DLPNO-CCSD(T)/CBS//B3LYP-D4 plus ωB97M-V/SMD solvation predicts that Si–C scission (cluster: SiF3-CH3, model for: low-k OSG, etchant: aq. OH⁻) (extra explicit waters: 3, etchant: 1 M, mechanism: associative) (remark: this method missed its lab check) has a Gibbs energy barrier at 25 °C (largest rise from the reactants or any minimum reached first) of 148.3 kJ/mol and a log10 of the Eyring rate per bond in s⁻¹ (25 °C, 1 mol/L of etchant) of -13.2.
LAK on r²SCAN geometries gives an In atom (bonded to 5 O at 2.10 to 2.31 Å) in a-In–Ga–Zn–O with cation ratio In:Ga:Zn = 1:1:4 (melt-quench model no. 3, without defects) (remark: such values missed their lab check, which had only other elements; a learned potential made the glass) a quadrupole coupling C_Q of ¹¹⁵In of -122 MHz.
r²SCAN+rVV10//rev-vdW-DF2 gives the reaction MoO2I* → MoO2* + I* on Si-terminated Mo3Si(110) (remark: the same calculation in rev-vdW-DF2 missed its lab check; the saddle is mainly another motion than the bond's breaking) an activation barrier from the adsorbed reactant of 0.49 eV.
PBEsol ΔSCF on HSE06 geometries gives an added Si atom (bonded to 4 O at 1.60 to 1.68 Å; 2.2 Å into the amorphous InGaZnO4 from the interface) at Si on Ga's site with added H (charge +2; 2.2 Å into the amorphous InGaZnO4 from the interface) in a stack of non-crystalline Al2O3 layer over a non-crystalline InGaZnO4 underlayer (remark: atoms' shifts narrowly missed their lab check; one small model of the interface; includes a wider rearrangement of the stack) a core-level Si 2p binding energy (from the valence band maximum of amorphous InGaZnO4, calibrated to one measured line) of 100.66 eV.
HSE06 gives a F dopant on an As site in zinc blende gallium arsenide (charge +1, spin 1/2, about Cs symmetry, nucleus: Ga with 3 As at 2.40 to 2.42 Å, 4.21 Å from the atom with the most spin) (remark: this charge is never the stable one) a net spin on the atom (in its Voronoi cell) of 0.074 electrons, a net s spin on the atom (in its PAW sphere) of 0.003 electrons, a net p spin on the atom (in its PAW sphere) of 0.037 electrons and a net d spin on the atom (in its PAW sphere) of 0.001 electrons.
ωB97X-D3(BJ) gives gaseous SiCl3I (name: trichloroiodosilane) a Si-Cl distance (center to ligand) of 2.023 Å, a Si-I distance of 2.387 Å, a Cl-Si-Cl angle of 109 degrees and a Cl-Si-I angle of 110 degrees.
PBEsol + Landauer transport predicts that the Σ3 (11-1)/(-1-15)[1-10] asymmetric tilt grain boundary in CsCl-type RuAl (remark: the same calculation in r2SCAN missed its lab check on pure metals' clean boundaries) has a specific resistance of 1.06 fΩ m², a mean electron reflection probability (incident from the (11-1) grain) of 59.9 %, a mean electron reflection probability (incident from the (-1-15) grain) of 57.4 % and a Landauer conductance per area of 0.5557 ×10¹⁵ S/m².
rev-vdW-DF2 gives CH3N(C)CH2C on the mixed aluminum/cobalt-terminated CoAl (110) surface a shortest bond from adsorbate C to surface Co of 1.82 Å, a shortest bond from adsorbate C to surface Al of 2.40 Å, a C-C bond length within the adsorbate of 1.51 Å and a longest C-N bond length within the adsorbate of 1.48 Å.
transition-state theory on optB88-vdW//r²SCAN+rVV10 gives the reaction O-H* + Mo(PhEt)2 → O-Mo(PhEt)(PhEt·H)* (Mo(PhEt)2 = bis(ethylbenzene)molybdenum) on hydroxylated m-ZrO2(-111) slab carrying 4.5 bridging OH per nm² (surface cell area 1.33 nm², p = 10 Pa) (remark: r2SCAN+rVV10 missed its lab check on sticking probabilities; a lower path may exist; the product can fall back, so it assumes a further step that takes 1 s; with estimated vibrations) a log10 of the net rate per site in s⁻¹, ignoring competing reactions (150 °C) of -5.3, a log10 of the net rate per site in s⁻¹, ignoring competing reactions (250 °C) of -7.0, a log10 of the net rate per site in s⁻¹, ignoring competing reactions (350 °C) of -8.3 and a log10 of the net rate per site in s⁻¹, ignoring competing reactions (450 °C) of -9.1.
HISS + one-dimensional multiphonon theory with HSE06 coupling predicts that a P dopant on a Si site in beta-silicon nitride (#176) (μ_tot(q = -2) = 1 μB, μ_tot(q = -3) = 0 μB) (remark: it has rearranged away from the named sites; one charge is never the lowest (negative U); the repulsion is overstated; such values missed their lab check badly, and real capture can be far faster) has a direct multiphonon capture cross-section at 300 K (electron capture at charge -2) of 3.4e-20 cm².
optB88-vdW//rev-vdW-DF2 predicts that the reaction HCl* → Cl* + H* on Si-terminated tetragonal MoSi2(112) precovered with 4.8 Si per nm² (1.24 nm² surface supercell) (remark: not checked against measurements; an adsorbed state may be short-lived) has a reaction energy (each species adsorbed separately) of -1.66 eV.
ωB97M(2)//PBE0-D3(BJ) predicts that the gas-phase reaction SnCl3(hfac) → SnCl3 + hfac (hfac: hexafluoroacetylacetonato) (remark: not checked against measurements) has a bond dissociation enthalpy at 298 K of 305.7 kJ/mol.
ωB97M-V/SMD//B3LYP-D4 gives the aqueous reaction in which water, with the help of ethane-1,2-diamine, splits the Si–O bond of Si(CH3)(OH)2–OSiH3 (a cluster model of a low-dielectric-constant organosilicate) (extra explicit waters: 3, etchant: 1 M, mechanism: associative) (remark: this method missed its lab check) a Gibbs energy of the reactant complex relative to the separated reactants (25 °C) of 3.6 kJ/mol, a Gibbs energy of the first transition state relative to the separated reactants (Si-O forms and 2 H transfers, 25 °C) of 54.7 kJ/mol, a Gibbs energy of the intermediate relative to the separated reactants (adduct, 25 °C) of 44.9 kJ/mol, a Gibbs energy of the second transition state relative to the separated reactants (Si-O breaks, 25 °C) of 61.2 kJ/mol and a Gibbs energy of the product complex relative to the separated reactants (25 °C) of 12.4 kJ/mol.
ωB97X-D3(BJ) gives gaseous IO (name: iodine monoxide) a Hirshfeld charge on the O atom of -0.23 e, a Hirshfeld charge on the I atom of 0.23 e, a Hirshfeld spin population on the O atom of 0.67 and a Hirshfeld spin population on the I atom of 0.33.
r²SCAN-D4//ωB97X-D3(BJ) gives the gas-phase dissociative electron attachment e⁻ + W(NtBu)2(NMe2)2 → W(NtBu)2(NMe2) + NMe2⁻ (remark: not checked against measurements) a thermochemical threshold energy at 0 K of 3.12 eV.
RPBE//rev-vdW-DF2 gives cyclo[C(CHCH)CCCHCH]* on Si-terminated NiSi2(111) (remark: the same calculation in rev-vdW-DF2 missed its lab check) a formation energy (against CH4(g) and H2(g)) of 10.59 eV.
r²SCAN+rVV10 gives Si(nPr)Cl3 adsorbed on bare Ru(0001) (coverage 0.99 per nm², intact) (remark: at best metastable, as a reacted form is lower in r2SCAN+rVV10) a deformation energy of the surface of 0.07 eV, a deformation energy of the adsorbate of 0.06 eV, an interaction energy of the deformed adsorbate and surface of -1.22 eV and a nonlocal dispersion term of the adsorption energy of -0.73 eV.
r²SCAN+rVV10 predicts that tetrakis(dimethylamido)hafnium adsorbed on a full inhibitor layer of chlorotrimethylsilane (bound by SiMe3Cl → SiC3H9* + Cl*; 2.0 per nm²) on bare W(110) surface (1.48 nm² surface unit cell) (remark: not checked against measurements; the inhibitors move aside, over an unknown barrier) has a molecular adsorption energy (negative if bound) of -0.95 eV.
r2SCAN gives the symmetric tilt boundary on the (10-13) plane of hcp hafnium, rotation axis [1-210] (remark: this method missed its lab check) a grain boundary energy of 0.416 J/m² and an excess volume per area of 0.19 Å.
DD-r²SCAN gives interstitial C in monoclinic HfO2 (P21/c) (net spin 1 μB at charge -1 and 0 μB at charge -2, in a metastable form at charge -1) (remark: one charge is never the lowest (negative U); such values missed their lab check) a relaxation energy (charge -1, from the geometry of charge -2) of 1.17 eV, a Huang Rhys factor (charge -1, from the geometry of charge -2) of 35, an effective phonon energy (charge -1, along the -1/-2 configuration coordinate) of 28 meV, a relaxation energy (charge -2, from the geometry of charge -1) of 1.21 eV, a Huang Rhys factor (charge -2, from the geometry of charge -1) of 31 and an effective phonon energy (charge -2, along the -1/-2 configuration coordinate) of 33 meV.
PBE0-D3(BJ)/SMD//B3LYP-D4 gives aqueous Si–N cleavage in a silicon nitride cluster model (ring Si(NH2)2NH(SiH2NH), site Si(NH2)2-NH, etchant H3PO4) (extra explicit waters: 3, etchant: 1 M, mechanism: associative) (remark: this method missed its lab check; the change with temperature is unreliable; ωB97M-V's Si-N barriers are far below those from measured etch rates) a log10 of the Eyring rate per bond in s⁻¹ (80 °C, 1 mol/L of etchant) of 10.1 and a log10 of the Eyring rate per bond in s⁻¹ (160 °C, 1 mol/L of etchant) of 9.0.
r2SCAN gives an O atom (bonded to 3 Ga; 3.39 Å from the defect) at interstitial H (charge -1; as H on metal; nearest metals In at 1.8 Å, In at 2.6 Å, In at 3.2 Å, In at 3.4 Å and Ga at 3.4 Å) in a-In–Ga–Zn–O with cation ratio In:Ga:Zn = 1:2:1 (remark: such values missed their lab check; a learned potential made the glass; usually not the lowest form at this charge) a quadrupole coupling C_Q of ¹⁷O of 5.89 MHz and a field-gradient asymmetry η of 0.16.
r²SCAN+rVV10 predicts that an F atom (in CF; bonded to C) of reacted CF2 (split into CF (on Al and Ni) and F (on Al)) on bare NiAl(110) (coverage 1.08 per nm²) (remark: other products may be lower) has a bond length F-C of 1.38 Å and a height above the adsorbate-free surface's top heavy atom of 2.3 Å.
TASK gives interstitial H near the interface of monoclinic HfO2(001) on amorphous SiO2 (0.5 Å into the amorphous SiO2 from interface 2, bonded to 1 O at charge +1, bonded to 2 Hf at charge -1) (remark: one site in one model; the same calculation in HSE06 missed its lab check) a transition level above valence band of monoclinic HfO2 (+1/-1) of 3.75 eV.
transition-state theory on HSE06-D3(BJ)//r²SCAN+rVV10 predicts that the reaction O-H* + hexyne → O-(hexyne·H)* (hexyne = 3-hexyne) on wz-CoO(0001) with 5.7 bridging OH nm⁻², as a model of the native oxide on cobalt (surface cell area 1.40 nm², p = 10 Pa) (remark: r2SCAN+rVV10 missed its lab check on sticking probabilities; a lower path may exist) has a Arrhenius activation energy of the reaction from the adsorbed state (250 °C) of 2.25 eV, a log10 of the rate constant of the reaction from the adsorbed state in s⁻¹ (250 °C) of -10.6, a log10 of the reverse rate constant in s⁻¹ (250 °C) of -18.9 and a log10 of the reaction probability per collision (250 °C) of -21.5.
transition-state theory on RPBE with r²SCAN+rVV10's prefactor predicts that a lone copper adatom at a B step on Cu(111) whose edge has silver in every second site (remark: the same calculation in r2SCAN+rVV10 missed its lab check on barriers; the adatom is metastable, as it's lower once it enters or rearranges the surface; the added element's arrangement is assumed) has a rate per path of descending the step by a hop (25 °C) of 1100 s⁻¹, a rate per path of descending the step by a hop (100 °C) of 86000 s⁻¹, a rate per path of descending the step by a hop (250 °C) of 1.2e+07 s⁻¹ and a rate per path of descending the step by a hop (400 °C) of 1.9e+08 s⁻¹.
r²SCAN+rVV10 predicts that an In atom (in CH3In; bonded to C, and to 2 Ge of the surface) of reacted InMe3 (split into CH3In (on Ge) and 2 × CH3 (on Si)) on Si0.5Ge0.5(100)-(2×1) with the dangling bond of every dimer atom saturated by one H (surface coverage 0.82 nm⁻²) (remark: one random arrangement of the alloy; other products may be lower) has a bond length In-C of 2.18 Å, a bond length In-Ge (to the surface) of 2.73 Å and a height above the adsorbate-free surface's top heavy atom of 1.5 Å.
r²SCAN+rVV10 on rescaled r²SCAN geometries predicts that carbon trapped by the silicon vacancy in orthorhombic TiSi (titanium monosilicide) (#62) (remark: not checked against measurements) has a log10 of the vacancies per host atom needed to trap half of the C (100 °C) of -35.7, a log10 of the vacancies per host atom needed to trap half of the C (400 °C) of -20.2 and a log10 of the vacancies per host atom needed to trap half of the C (800 °C) of -13.0.
HSE06 gives a Sb dopant on a C site in monoclinic B4C (boron carbide) (#8) (site 2a, first coordination shell 6 × B, average site–B distance 1.74 Å) a distance from the Sb atom to its nearest neighbour, B (charge +1) of 1.93 Å, a displacement of the Sb atom from the lattice site (charge +1) of 0.30 Å, a distance from the Sb atom to its nearest neighbour, B (charge -1) of 1.98 Å and a displacement of the Sb atom from the lattice site (charge -1) of 0.39 Å.
transition-state theory on HSE06-D3(BJ)//r²SCAN+rVV10 gives the etch step *OH + *OH → *O + H2O(g) (H2O forming from OH and a neighbouring OH; once the site has reacted with 2 HF) on clean rutile TiO2(110) surface (surface unit cell of 1.15 nm²) (remark: not checked against measurements; sensitive to the slab's thickness; the initial surface may have a lower form; the products lie above the transition state) a log10 of the rate constant of crossing the barrier in s⁻¹ (25 °C) of -10.1, a log10 of the rate constant of crossing the barrier in s⁻¹ (250 °C) of -0.2 and a log10 of the rate constant of crossing the barrier in s⁻¹ (600 °C) of 5.1.
LDA gives wurtzite-structure GaN containing 16.7 at.% magnesium and 16.7 at.% titanium relative to total cations ((0001)-oriented film at 0% biaxial strain, single Ga32Mg8Ti8N48 special quasirandom structure) (remark: not checked against measurements) a static permittivity perpendicular to c (at fixed strain) of 11.16 and a static permittivity along c (at fixed strain) of 12.98.
ωB97X-D3(BJ) predicts that gaseous ZrCpCl⁺ (doublet, cation of: chloro(cyclopentadienyl)zirconium) has a shortest Zr-C distance (center to ligand) of 2.365 Å, a longest Zr-C distance (center to ligand) of 2.473 Å, a Zr-Cl distance of 2.330 Å and a Cl-Zr-Cp angle of 172 degrees.